We ran r2SCAN+rVV10 on tetragonal P42/nmc HfO2 with Sc substituting 6.25% of the cation sites and charge-compensating vacancies on 1.56% of the O sites (lattice-matched to the polar phase's (111) plane under +3% biaxial strain, own minimum-energy orientation, cation disorder from a single Hf30Sc2O63 SQS) (remark: the tetragonal cell is distorted, and is tetragonal only on average) and found that its effective number of nearest neighbors of Sc is 5.7.